First-principles data

LDA run on ordered MnSe0.5Te0.5 (R3m), spin-paired calculation (remark: doubtful: it includes the strain energy of another functional's geometry) finished: ΔE vs. FM start = 423.0 meV per Mn atom
SCAN run on K6MnTe4 (P63mc), ↑↓↑↓ spin stacking of (0001) planes (remark: doubtful: it includes the strain energy of another functional's geometry) finished: ΔE vs. FM start = -1.43 meV per Mn atom
PBE run on Na5MnO5 (C2/c), spin-paired calculation (remark: doubtful: it includes the strain energy of another functional's geometry) finished: ΔE vs. FM start = 882.1 meV per Mn atom
PBEsol+U run on manganese silicon nitride (Pna21), ↑↓↑↓ spin stacking of (001) planes (remark: doubtful: it includes the strain energy of another functional's geometry) finished: ΔE vs. FM start = -70.31 meV per Mn atom
LAK run on 2H-barium manganese trioxide (P63/mmc), ↑↓↑↓ spin stacking of (0001) planes (remark: doubtful: it includes the strain energy of another functional's geometry) finished: ΔE vs. FM start = -115.0 meV per Mn atom
r2SCAN run on Cd3MnAs2I2 (P3m1), no spin (remark: doubtful: it includes the strain energy of another functional's geometry) finished: ΔE vs. FM start = 3414 meV per Mn atom
WC run on KMnH3 (Pm-3m), spin-paired calculation (remark: doubtful: it includes the strain energy of another functional's geometry) finished: ΔE vs. FM start = 1421 meV per Mn atom
PBE run on InScMn2O6 (P-3m1), spins alternating (0001) planes (remark: doubtful: it includes the strain energy of another functional's geometry) finished: ΔE vs. FM start = -0.01 meV per Mn atom
RPBE+U run on Mn2PCl (P3m1), ↑↓↑↓ spin stacking of (0001) planes (remark: doubtful: it includes the strain energy of another functional's geometry) finished: ΔE vs. FM start = 566.3 meV per Mn atom
PBE+U run on SrMnO3 (P63/mmc), no spin (remark: doubtful: it includes the strain energy of another functional's geometry) finished: ΔE vs. FM start = 2645 meV per Mn atom
PBE+U run on K6MnO4 (P63mc), ↑↓↑↓ spin stacking of (0001) planes (remark: doubtful: it includes the strain energy of another functional's geometry) finished: ΔE vs. FM start = -20.67 meV per Mn atom
revTPSS run on dimanganese phosphide (P-62m), spin-paired calculation finished: ΔE vs. FM start = 203.3 meV per Mn atom
revTPSS run on LiMnSnO4 (Pmc21), ↑↓↑↓ spin stacking of (001) planes (remark: doubtful: it includes the strain energy of another functional's geometry) finished: ΔE vs. FM start = 9.86 meV per Mn atom
PW91 run on Mn3InC (Pm-3m), no spin (remark: doubtful: it includes the strain energy of another functional's geometry) finished: ΔE vs. FM start = 256.5 meV per Mn atom
LDA run on MnC2O6 (P21/c), ↑↓↑↓ spin stacking of (001) planes (remark: doubtful: it includes the strain energy of another functional's geometry) finished: ΔE vs. FM start = -24.52 meV per Mn atom
LDA+U run on MnSeO4 (Cmcm), no spin (remark: doubtful: it includes the strain energy of another functional's geometry) finished: ΔE vs. FM start = 1355 meV per Mn atom
PW91 run on Mn6InSb (P-6m2), spin-paired calculation (remark: doubtful: it includes the strain energy of another functional's geometry) finished: ΔE vs. FM start = 264.5 meV per Mn atom
r2SCAN run on ZnMnSeTe (R-3m), spin-paired calculation (remark: doubtful: it includes the strain energy of another functional's geometry) finished: ΔE vs. FM start = 2101 meV per Mn atom
RPBE run on YMn2Ge2C (P4/mmm), ↑↓↑↓ spin stacking of (001) planes (remark: doubtful: it includes the strain energy of another functional's geometry) finished: ΔE vs. FM start = 3.57 meV per Mn atom
PBEsol run on MnP2O7 (P63/m), spin-paired calculation finished: ΔE vs. FM start = 1448 meV per Mn atom
LDA run on La3MnBr3 (Pm-3m), no spin (remark: doubtful: it includes the strain energy of another functional's geometry) finished: ΔE vs. FM start = -97.97 meV per Mn atom
PBEsol+U run on Na2MnCl4 (Pbam), spin-paired calculation (remark: doubtful: it includes the strain energy of another functional's geometry) finished: ΔE vs. FM start = 4418 meV per Mn atom
PBE run on MnZnO2 (P3m1), ↑↓↑↓ spin stacking of (10-10) planes (remark: doubtful: it includes the strain energy of another functional's geometry) finished: ΔE vs. FM start = -176.1 meV per Mn atom
RPBE run on Mn2SSe (R-3m), no spin (remark: doubtful: it includes the strain energy of another functional's geometry) finished: ΔE vs. FM start = 974.9 meV per Mn atom
r2SCAN run on Mn2GaSi (Pmn21), ↑↓↑↓ spin stacking of (100) planes (remark: doubtful: it includes the strain energy of another functional's geometry) finished: ΔE vs. FM start = 126.7 meV per Mn atom
r2SCAN run on manganese aluminium boride MAB phase, spin-paired calculation (remark: doubtful: it includes the strain energy of another functional's geometry) finished: ΔE vs. FM start = 21.74 meV per Mn atom
PBE run on TaMnB4 (P63mc), ↑↓↑↓ spin stacking of (0001) planes (remark: doubtful: it includes the strain energy of another functional's geometry) finished: ΔE vs. FM start = 14.06 meV per Mn atom
r2SCAN run on antiperovskite Mn3GaC (Pm-3m), spin-paired calculation (remark: doubtful: it includes the strain energy of another functional's geometry) finished: ΔE vs. FM start = 488.2 meV per Mn atom
MS2 run on hexagonal manganese monoantimonide, ↑↓↑↓ spin stacking of (0001) planes (remark: doubtful: it includes the strain energy of another functional's geometry) finished: ΔE vs. FM start = 106.4 meV per Mn atom
PBE run on rhodochrosite (manganous carbonate) (R-3c), spin-paired calculation finished: ΔE vs. FM start = 1986 meV per Mn atom
RPBE run on Na6MnTe4 (P63mc), ↑↓↑↓ spin stacking of (0001) planes (remark: doubtful: it includes the strain energy of another functional's geometry) finished: ΔE vs. FM start = 0.58 meV per Mn atom
PBE run on MnPtAs (F-43m), ↑↓↑↓ spin stacking of (111) planes (remark: doubtful: it includes the strain energy of another functional's geometry) finished: ΔE vs. FM start = 133.8 meV per Mn atom